Computed values

We ran PBEsol+SOC on monoclinic NbVSe$_{4}$ (No. 6) and found that its calculated band gap is 0.00 eV.
When an atomically thin sheet of YTeCl (lattice parameters set to BiTeCl values) is calculated with DFT-HSE06, the calculated band gap is 2.85 eV.